DFT results

r2SCAN run on La5Os2O12 [C2/m] finished: magnetic moment per atom = 0.00 μB/atom
Boltzmann equation in the hybrid HSE06 run on GeW2O8 [P2/c] finished: proportion of κ_lat carried by interband phonon tunnelling at 300 K in HSE06 = 5.38 %, ratio of maximum to minimum directional lattice thermal conductivity at 300 K from the Boltzmann transport equation with HSE06 = 1.39, lowest principal lattice thermal conductivity (LTC) at 300 K from an HSE06 phonon BTE calculation = 7.11 W/(m·K), mean fractional phonon linewidth ⟨Γ/ω⟩ at T = 300 K from HSE06 = 1.7 %, direction-averaged lattice thermal conductivity κ_lat at 300 K from the HSE06 phonon BTE = 8.20 W/(m·K)
r2SCAN+U run on calcium manganese titanium oxide Ca2MnTiO6 [P2_1/c] finished: theoretical energy band gap = 1.51 eV
r2SCAN+rVV10 run on Hf-Mo-Tc compound HfMoTc [Cmcm] finished: Ep,mid/Ep,max of the three principal plasma energies = 0.88, α_sol (flat surface) = 41 %, luminous transmittance in daylight (10 nm film) = 12 %, plasmonic FOM (−Re ε/Im ε) at 633 nm = 0.00, reflectance (633 nm) = 56 %, reflectivity difference ΔR between polarisations at λ = 633 nm = 3 points
r2SCAN run on Li6TeO6 [R-3] finished: modulus of rigidity = 45 GPa, Young's modulus = 104 GPa
HSE06 run on SrPbGeO4 [P2_12_12_1] finished: magnetic moment per atom = 0.00 μB/atom
r2SCAN run on niobium gallium carbide MAX phase finished: bulk elastic modulus = 188 GPa
full matrix elements in PBEsol, on HSE06's bands run on strontium tin sulfide SrSn3S4 [R3m], carriers: holes finished: hole mobility calculated with full matrix elements = 160 cm²/Vs
r2SCAN+rVV10, harmonic run on K2As2P [Fmmm] finished: min. optical phonon freq. at Γ (DFT-r2SCAN, neg. if imag.) = 48 cm^-1, highest zone-centre mode frequency from r²SCAN, neglecting LO–TO splitting = 413 cm^-1, r2SCAN frequency of the softest cell-doubling mode (imaginary shown as negative) = 26 cm^-1, r2SCAN imaginary soft-mode frequency (most negative value, 0 if none) = 0 cm^-1, highest r2SCAN phonon frequency = 414 cm^-1, r2SCAN phonon frequency averaged over all modes = 147 cm^-1
r2SCAN run on Ni-Ir compound NiIr2 [Immm] finished: density ρ = 18.81 g cm⁻³, energy above the convex hull of competing phases = 7 meV/atom, cohesive energy of the solid = 6.31 eV atom⁻¹, DOS at the Fermi level = 1.02 per eV per atom
HSE06 run on SrMg(CO3)2 [R-3] finished: theoretical minimum direct energy gap = 7.27 eV
r2SCAN run on Al2CS [R-3m] finished: density ρ = 2.56 g cm⁻³, energy above the convex hull of competing phases = -31 meV/atom, cohesive energy of the solid = 5.16 eV atom⁻¹
r2SCAN+rVV10 run on praseodymium gallium telluride PrGaTe2 [Pmc2_1], (021) slab finished: specific surface energy = 0.61 J m-2
r2SCAN+U, with PBEsol+U's ε∞ run on SrBiMnFeO6 [R3] finished: max. k_t² = 7.4 %, largest g33 over all crystal orientations = 30.1 mV m/N, maximum energy harvesting figure of merit e31,f²/ε = 7.9 GPa, maximum thickness-shear electromechanical coupling coefficient k² = 7.1 %
r2SCAN run on sodium indium telluride NaInTe2 [I4/mcm] finished: density ρ = 5.13 g cm⁻³, energy above the convex hull of competing phases = 7 meV/atom, cohesive energy of the solid = 2.75 eV atom⁻¹
r2SCAN with the gap of HSE06, with independent particles run on TiMo(PO4)3 [R-3] finished: film k at 633 nm = 0.12, refractive index n of the film at 633 nm = 1.82